Computed values

Task: estimate the PBEsol+DMFT result for Ca2CrP3 (P-1) (-2% biaxial strain parallel to (001)).
Answer: calculated energy band gap 0.0 eV

Task: estimate the r2SCAN+D3(BJ) result for ordered PtSe1.8Te0.2 (Cm) (uniaxially strained by -3.6% along [001], zero transverse strain).
Answer: calculated energy band gap 0.0 eV

Task: estimate the DFT-HSE06 result for Lu3AlTe6 (R-3).
Answer: calculated energy band gap 1.0 eV

Task: estimate the DFT-HSE06 result for Ca2CuF8 (C2/m) (+3% biaxial (010) strain at constant perpendicular cell length).
Answer: calculated energy band gap 1.1 eV

Task: estimate the DFT-HSE06 result for LiAg2Cl3 (Fmmm).
Answer: calculated energy band gap 2.7 eV

Q: What does GW (G₀W₀@PBE) give for AgF2H (R-3m)?
A: The calculated energy band gap is 4.6 eV.

Q: What does PBE0@PBE give for HgTe (P3221)?
A: The calculated energy band gap is 1.7 eV.
When HgTe (phase not stated) is measured, the band gap is 0.0 eV (zero-gap material).

Q: What does DFT (LDA) give for ordered In0.5Al0.5Sb (R3m)?
A: The calculated energy band gap is 0.2 eV.

Q: What does DFT (LDA) give for BF2 (P21/c)?
A: The calculated energy band gap is 4.6 eV.

Task: estimate the WC result for Ca3Al3Si2TaO14 (P321).
Answer: calculated energy band gap 4.7 eV

Task: estimate the TASK result for Rb2MnCl4 (I4/mmm).
Answer: calculated energy band gap 3.5 eV

Task: estimate the optB88-vdW result for V3Te2Se4 (Cm) (+2% uniaxial strain along [010], other dimensions held).
Answer: calculated energy band gap 0.0 eV

Q: What does HSE06+D3(BJ) give for ordered GaTeCl0.5Br0.5 (P1) (atomic ordering with P1 symmetry)?
A: The calculated energy band gap is 1.9 eV.

Q: What does DFT-HSE06 give for Pt2RhAl3 (P4/mmm)?
A: The calculated energy band gap is 0.0 eV.

Task: estimate the N12-SX result for In6Se5S (P3m1).
Answer: calculated energy band gap 1.3 eV

Task: estimate the r2SCAN0 result for LaScAl2O6 (R32).
Answer: calculated energy band gap 6.7 eV